Crystal, Symmetry, Case, Theory, Result
tetragonal Cu2Au2TiO4, P4_2/n, -, r2SCAN+U, ρ 6.46 g cm⁻³; E_compound − E_competing phases 333 meV/atom
trigonal Sn2Ge2Sb5, P3m1, -, r2SCAN+rVV10, ρ 6.15 g cm⁻³; E_compound − E_competing phases 22 meV/atom; E_coh 3.21 eV atom⁻¹; electronic density of states at the Fermi level N(E_F) 0.04 per eV per atom
monoclinic AgV5O13, C2/m, treated as non-magnetic, r2SCAN+U+rVV10, ρ 4.17 g cm⁻³
orthorhombic HfTa2Sn3, Fmmm, -, r2SCAN, ρ 11.77 g cm⁻³; E_compound − E_competing phases 26 meV/atom; E_coh 5.48 eV atom⁻¹; electronic density of states at the Fermi level N(E_F) 0.39 per eV per atom
rhombohedral CsRbK4P2, R-3m, -, LAK, ρ 2.82 g cm⁻³; E_compound − E_competing phases 19 meV/atom
Ga2Ge3Bi5, P1, -, r2SCAN+rVV10, ρ 8.07 g cm⁻³; E_compound − E_competing phases 52 meV/atom; E_coh 3.05 eV atom⁻¹; electronic density of states at the Fermi level N(E_F) 0.15 per eV per atom
KCu2Cl4F, P21/m, -, r2SCAN, ρ 3.18 g cm⁻³; E_compound − E_competing phases 39 meV/atom; E_coh 3.15 eV atom⁻¹
monoclinic MgScSbO5, P2_1/c, -, r2SCAN, ρ 5.18 g cm⁻³; E_compound − E_competing phases 17 meV/atom; E_coh 5.48 eV atom⁻¹
orthorhombic Li2Pd2H, Cmce, -, PBEsol, ρ 6.86 g cm⁻³; E_compound − E_competing phases 27 meV/atom; electronic density of states at the Fermi level N(E_F) 0.23 per eV per atom
tetragonal Cu2InGaS4, I-4, -, r2SCAN, ρ 4.59 g cm⁻³; E_compound − E_competing phases 4 meV/atom; E_coh 3.78 eV atom⁻¹
hexagonal Be4AlC2N, P6_3mc, -, r2SCAN+rVV10, ρ 2.72 g cm⁻³; E_compound − E_competing phases 67 meV/atom; E_coh 5.51 eV atom⁻¹
Zn4HfN4, Pnnm, -, r2SCAN, ρ 7.82 g cm⁻³; E_compound − E_competing phases 32 meV/atom; E_coh 4.00 eV atom⁻¹
rhombohedral Zn2CrS4, R3m, -, r2SCAN+rVV10, ρ 3.91 g cm⁻³; E_compound − E_competing phases 170 meV/atom; E_coh 3.56 eV atom⁻¹; electronic density of states at the Fermi level N(E_F) 0.35 per eV per atom
YSi2N3, P-31m, -, r2SCAN, ρ 4.06 g cm⁻³; E_compound − E_competing phases 126 meV/atom; E_coh 5.96 eV atom⁻¹
monoclinic AuAlSi2, C2/m, -, r2SCAN, ρ 6.16 g cm⁻³; E_compound − E_competing phases 36 meV/atom; E_coh 4.26 eV atom⁻¹; electronic density of states at the Fermi level N(E_F) 0.14 per eV per atom
Ti8MnAl7, I4/mmm, -, PBEsol, ρ 4.23 g cm⁻³; electronic density of states at the Fermi level N(E_F) 0.95 per eV per atom